DFT results

[DFT (r2SCAN)] N vacancy in a stack of monoclinic HfO2(010) between TiN(001) electrodes with 3.7 more O per nm², in the interfacial atomic layer of the electrode at interface 1, 5 Ti nearest neighbours, areal density 9.4×10¹³ cm⁻² (remark: one site in one model; only its sign was checked against measurements): electron barrier shift (positive for an increase in effective work function) = 0.08 eV